Simulation summary

Q: What does RPBE on r2SCAN geometries give for Rh dissolved in NiAl (nickel monoaluminide) in Pm-3m, #221 (chemical potentials bounded by the elemental phases or spontaneous vacancy formation, competing compounds not considered) (remark: the same calculation in r2SCAN missed its lab check)?
A: The equilibrium activation energy for diffusion by the Ni vacancy mechanism, relative to its most stable site (Ni-rich limit) is 3.82 eV and the equilibrium activation energy Q for diffusion via Ni vacancies in the Al-rich limit, measured from its lowest-energy site is 2.78 eV.